formula; symmetry; case; functional; remark; net spin magnetization integrated over the cell [μB]; largest on-site spin moment [μB]
WSSe; P-6m2; Bi substituting for Se, 12.5% Bi; rev-vdW-DF2; doubtful: the moment doesn't fit the electron count, so bands are partly filled on this k-mesh; 0.744; 0.106
WMn2Si; P4/mmm, no. 123; neutral W-site vacancy, simulation box of 32 atoms; r2SCAN; doubtful: the moment doesn't fit the electron count, so bands are partly filled on this k-mesh; 6.963; 1.367
K2NaInAs2; C2/c, no. 15; Ge substitutional on As, 1/8 substitution; LDA; -; 0.998; 0.488
strontium indate; Fd-3m, no. 227; N substitutional on O, 1/16 substitution; r2SCAN; -; 1; 0.747
K4MnBr6; R-3c, no. 167; neutral antisite Mn on the Br sublattice, simulation box of 44 atoms; r²SCAN+rVV10; -; 24; 4.624
Rb2ZnPo2; Ibam, no. 72; Ga substitutional on Zn, 1/6 substitution; SOGGA; doubtful: the moment doesn't fit the electron count, so bands are partly filled on this k-mesh; 0.889; 0.157
YScO4; Cm, no. 8; Ti substitutional on Y, 25% Ti doping; PBEsol; -; 1; 0.206
Ba2In2O5; C2/c; neutral In vacancy, 36-atom cell; PBEsol; -; 3; 0.614
NaCaVO4; Cmcm; Zr substituting for V, 1 in 4; LDA; doubtful; 0.000; 0.000
Ga6P3AsSb2; P3m1, no. 156; Ge substitutional on Sb (site 2 of 2), 1/6 substitution; HSE06; doubtful; 0.000; 0.002
NiSO4; Cmcm; neutral Ni-on-S antisite, 36-atom cell; N12; not the ground state; 10; 1.449
Y2MnAsO8; I-4m2; neutral O vacancy (next to 1 Mn), 36-atom cell; r²SCAN+rVV10; -; 8; 3.021
LiH3O2; C2/m, no. 12; N substitutional on O (3-fold site), 1/16 substitution; MS2; -; 1; 0.322
VSnS2Se2; Cm; Sb substituting for Se (next to 1 Sn and 2 V), 1 in 12; HSE06+D3(BJ); -; 9.335; 1.835
Cd3Zn2S5; R3m; P substituting for S (site 5 of 5), 5% P; LDA; doubtful; 0.114; 0.039
aluminum vanadate; P2/c, no. 13; Ge substitutional on Al, 1/4 substitution; PBEsol; -; 1; 0.350